At the r²SCAN+D3(BJ) level, AsSeBr [P21/m] shows a lowest optical phonon at the zone centre (negative if imaginary) of 44.99 cm⁻¹. At the r2SCAN level, PbSeSn4Te4 [I4/mmm, no. 139] shows a lowest optical phonon at the zone centre (negative if imaginary) of -51.30 cm⁻¹. At the PBEsol level, N3RuTiZr [P312, no. 149] shows a lowest optical phonon at the zone centre (negative if imaginary) of 43.48 cm⁻¹. At the SevenNet-0 (machine-learned potential) level, CdNbPt2 [P4/mmm, no. 123] shows a lowest optical phonon at the zone centre (negative if imaginary) of 62.76 cm⁻¹. According to PBEsol, Sc2HfIr2 [P-3m1] (+1.5% uniaxial strain along [11-20]) has a lowest optical phonon at the zone centre (negative if imaginary) of 118.3 cm⁻¹. At the BEEF-vdW level, Br2HfSe2 [C2/m, no. 12] shows a lowest optical phonon at the zone centre (negative if imaginary) of 50.10 cm⁻¹. According to rVV10, SSe2TeTi2 [P3m1, no. 156] has a lowest optical phonon at the zone centre (negative if imaginary) of 27.08 cm⁻¹. According to PBEsol, Si5Sn [I-4m2, no. 119] (under an applied pressure of 3 GPa) has a lowest optical phonon at the zone centre (negative if imaginary) of 72.97 cm⁻¹, a mean lattice thermal conductivity at 300 K of 35.96 W/(m K), a lattice thermal conductivity across the c axis at 300 K of 42.09 W/(m K) and a mean lattice thermal conductivity at 300 K with a single isotope of each element of 38.84 W/(m K). At the r2SCAN level, In3Al2As4Sb [R3m] shows a lowest optical phonon at the zone centre (negative if imaginary) of 29.43 cm⁻¹. According to EAM (force field), FeNiPt2 [P4/mmm, no. 123] (-2.25% strain along [001], no Poisson relaxation) has a lowest optical phonon at the zone centre (negative if imaginary) of 104.5 cm⁻¹. As measured, SrMoO4 (I41/a) has a refractive index of 1.91 (at 589 nm). According to PBEsol, SrMoO4 [C2/c] (remark: doubtful: it relaxed to a cell whose proportions differ from the given one's by over 8%) has a lowest optical phonon at the zone centre (negative if imaginary) of 56.87 cm⁻¹, a mean electronic relative permittivity of 3.865 and a long-wavelength refractive index (mean over directions) of 1.966. At the LDA level, Al2C [P63/mmc] shows a lowest optical phonon at the zone centre (negative if imaginary) of 78.22 cm⁻¹. According to r2SCAN, O5PTa [P4/nmm, no. 129] (in the unit cell of TaSbO5) has a lowest optical phonon at the zone centre (negative if imaginary) of 81.55 cm⁻¹, a mean electronic relative permittivity of 3.933, a long-wavelength refractive index (mean over directions) of 1.983 and a birefringence (extraordinary less ordinary index) of 0.034. According to PET-MAD-S 1.6 (machine-learned potential), CuIn5 [P-3m1, no. 164] has a lowest optical phonon at the zone centre (negative if imaginary) of 15.09 cm⁻¹. At the r2SCAN level, Zn6SSeTe4 [P3m1] shows a lowest optical phonon at the zone centre (negative if imaginary) of 28.25 cm⁻¹, a mean lattice thermal conductivity at 300 K of 6.989 W/(m K), a lattice thermal conductivity across the c axis at 300 K of 7.596 W/(m K) and a mean lattice thermal conductivity at 300 K with a single isotope of each element of 7.168 W/(m K). At the MACE-MPA-0 (machine-learned potential) level, CuNiY2 [Amm2, no. 38] shows a lowest optical phonon at the zone centre (negative if imaginary) of 116.2 cm⁻¹.